Calculated properties

| Crystal | Symmetry | Theory | Result | expt. |
|---|---|---|---|---|
| Fr2Hf(BO3)2 | R-3m | r2SCAN | average volume per atom 18.3 Å^3/atom | - |
| U6Ni | I4/mcm | r2SCAN | theoretical electronic band gap 0.00 eV | band gap 0 eV (a metal, no gap) |
| Sc2Ge2O7 | Fd-3m | r2SCAN | stiffness matrix element C11 466 GPa; stiffness matrix element C12 119 GPa; stiffness matrix element C44 117 GPa | - |
| Tm2Ru3Ge5 | Ibam | r2SCAN | Im ε_inter at ħω = 0.5 eV 23; Im ε_inter at ħω = 0.75 eV 30; Im ε_inter at ħω = 1 eV 25; Im ε_inter at ħω = 1.25 eV 17; Im ε_inter at ħω = 1.5 eV 19; Im ε_inter at ħω = 2 eV 15 | - |
| Ca4Ag3F12 | Im-3 | r2SCAN | density of states at the Fermi level 0.79 per eV per atom | - |
| LaAu3Si2 | C2/m | r2SCAN | density of states at the Fermi level 0.32 per eV per atom | - |
| C14H17N5O | P-1 | r2SCAN with spin–orbit coupling | r2SCAN-calculated gap including spin-orbit effects 2.43 eV | - |
| Y3Cu2Al | P4/mmm | r2SCAN | Re εr at 633 nm wavelength -1.0; imaginary part of the relative permittivity at 633 nm 18 | - |